{"formula": "Co7Sn", "sg": "Fm-3m, No. 225", "xc": "vdW-DF-cx", "remark": "doubtful: it includes the strain energy of another functional's geometry", "energy of formation [eV/atom]": 0.12}
{"formula": "TaWB", "sg": "P4/mbm, No. 127", "xc": "BLYP", "energy of formation [eV/atom]": -0.38}
{"formula": "MnFe6Ge", "sg": "P-6m2, No. 187", "xc": "DFT (PBEsol)", "remark": "doubtful", "energy of formation [eV/atom]": -0.06}
{"formula": "WGaCl6", "sg": "F-43m, No. 216", "xc": "PET-MAD-S 1.6 (machine-learned potential)", "energy of formation [eV/atom]": -0.94}